{"compound": "LaAsS", "space_group": "Pnma", "method": "HSE06", "theoretical E_gap [eV]": 0.0}
{"compound": "Y2CuZn2", "space_group": "Immm", "method": "r2SCAN", "unscreened plasma energy of the conduction electrons [eV]": 3.73, "smallest principal value of unscreened ħω_p [eV]": 3.04, "energy of the lowest plasmon mode [eV]": 12.51, "plasmonic figure of merit −ε′/ε″ at 633 nm": 0.69, "solar absorptance α_s (opaque) [%]": 36, "visible transmittance T_vis at a film thickness of 10 nm [%]": 34}
{"compound": "MoRh2Pt", "space_group": "Ama2", "method": "r2SCAN", "reflectance at a wavelength of 450 nm [%]": 71, "reflectance at a wavelength of 550 nm [%]": 66, "reflectance at a wavelength of 633 nm [%]": 65, "reflectance at a wavelength of 650 nm [%]": 65}
{"compound": "V5Cr4", "space_group": "I4/mmm", "method": "r2SCAN", "V 3d orbital occupancy per atom": 3.9, "V 3d-band center vs. E_F (occupied states) [eV]": -1.53, "Cr 3d orbital occupancy per atom": 5.2, "Cr 3d-band center vs. E_F (occupied states) [eV]": -1.71}
{"compound": "SrNiRuO6", "space_group": "C2", "method": "r2SCAN+U", "compression modulus [GPa]": 107}
{"compound": "MgMn3Cl8", "space_group": "R-3m", "method": "r2SCAN+U+rVV10", "main component V_zz of the EFG tensor at Mg [×10²¹ V/m²]": 0.22, "(V_xx − V_yy)/V_zz at the Mg site": 0.00, "magnitude of the Mg quadrupole coupling constant [MHz]": 1.07, "frequency of the uppermost Mg NQR line [MHz]": 0.320, "main component V_zz of the EFG tensor at Mn [×10²¹ V/m²]": 0.89, "(V_xx − V_yy)/V_zz at the Mn site": 0.17}
{"compound": "CdO (cadmium monoxide)", "space_group": "R3m", "method": "r2SCAN", "density of states effective mass for electrons [mₑ]": 0.050, "N_C (300 K) [per cm³]": 2.8e+17, "gap to the next-higher conduction band [eV]": 3.07, "hole mass [mₑ]": 1.8, "density of states effective mass of holes [mₑ]": 2.8, "effective density of states for holes at room temperature [per cm³]": 1.2e+20}
{"compound": "La3Ga2Ge3", "space_group": "Cmcm", "method": "r2SCAN", "dip position in the reflection spectrum [nm]": 400, "minimum reflectance of the dip [%]": 48}
{"compound": "Ba4FeGa2S6F4", "space_group": "Pnma", "method": "r2SCAN", "heat of formation [eV atom⁻¹]": -2.4}
{"compound": "Rb2SrPuBr8", "space_group": "P-1", "method": "r2SCAN+U", "magnitude of the Pu spin magnetic moment with spin-orbit coupling [Bohr magnetons]": 3.84, "total spin moment (SOC included) [μB per formula unit]": 3.87}
{"compound": "Rb2Mg5Pb3", "space_group": "I4/mmm", "method": "r2SCAN", "average volume per atom [Å³ per atom]": 31}
{"compound": "Ni8Al2Sb", "space_group": "C2/m", "method": "r2SCAN", "main component V_zz of the EFG tensor at Al [×10²¹ V/m²]": -0.78, "(V_xx − V_yy)/V_zz at the Al site": 0.79, "magnitude of the Al quadrupole coupling constant [MHz]": 2.78, "frequency of the uppermost Al NQR line [MHz]": 0.761, "main component V_zz of the EFG tensor at Sb [×10²¹ V/m²]": -6.33, "(V_xx − V_yy)/V_zz at the Sb site": 0.29}